Computed values

| Compound | Space group | expt. | Functional | Result |
|---|---|---|---|---|
| PtAg2Ir3 intermetallic | P4mm | - | PET-OMat-S (machine-learned potential) | Hill-averaged shear modulus GH 84.64 GPa; isotropic Young's modulus in the Voigt–Reuss–Hill (VRH) scheme 221.5 GPa; elastic constant C11 390.0 GPa; elastic constant C12 101.8 GPa; elastic constant C13 134.7 GPa; elastic constant C33 240.8 GPa |
| sodium lithium chloride NaLiCl2 | P4/mmm | - | DFT-LDA | enthalpy of formation -2.1 eV/atom |
| 2H-tungsten disulfide | - | band gap 1.3 eV (2H, indirect) | HSE06@PBE | computed band gap 1.5 eV |
| CsPbSnBr5 | Fmmm | - | MACE-MPA-0 (machine-learned potential) | atomic volume 37 Å3/atom |